According to r2SCAN+rVV10, an In dopant on a Ta site (In(Ta)) (site 1 of 2) in 6R-TaS2 (substitution level 1/8) has a density of electronic states g(E) within roughly 0.4 eV on either side of the Fermi level of 0.420 states/eV per atom.
At the PBEsol level, Ti3Ru8Al5 in I4mm shows a density of electronic states g(E) within roughly 0.4 eV on either side of the Fermi level of 0.682 states/eV per atom.
At the vdW-DF-C09 level, SrCd6Zn4 in P-6m2 shows a density of electronic states g(E) within roughly 0.4 eV on either side of the Fermi level of 0.263 states/eV per atom.
At the rVV10+SOC level, La substituting for Ca in CaRhAl5 in P4/mmm (1 in 4) shows a density of electronic states g(E) within roughly 0.4 eV on either side of the Fermi level of 0.326 states/eV per atom.
At the AM05 level, a Ba dopant on a Sr site (Ba(Sr)) (12-fold site) in Sr9In3O2 in P-3m1 (substitution level 1/18) shows a density of electronic states g(E) within roughly 0.4 eV on either side of the Fermi level of 0.806 states/eV per atom.
At the r2SCAN+SOC level, ZnAg in Fd-3m shows a density of electronic states g(E) within roughly 0.4 eV on either side of the Fermi level of 0.252 states/eV per atom.
According to r2SCAN, a Zn dopant on a Si site (Zn(Si)) in NiSi in Pmmn (substitution level 1/16) has a density of electronic states g(E) within roughly 0.4 eV on either side of the Fermi level of 0.216 states/eV per atom.
At the r2SCAN+SOC level, an Al dopant on a Si site (Al(Si)) (site 4 of 5) in Ta3Si5C8 in Pm (substitution level 1/10) shows a density of electronic states g(E) within roughly 0.4 eV on either side of the Fermi level of 0.344 states/eV per atom.